First-principles data

Cd$_2$Hg$_3$ZnS$_6$ (P3m1, #156); r2SCAN; ΔE$_f$: -0.54 eV/atom
CuO$_2$F (C222$_1$, #20); r2SCAN (remark: doubtful: it includes the strain energy of another functional's geometry); ΔE$_f$: -0.72 eV/atom